First-principles data

- Ga₂Cr₂K₂O₇ (P3̄m1, #164): PBE+U ΔEf -1.93 eV atom⁻¹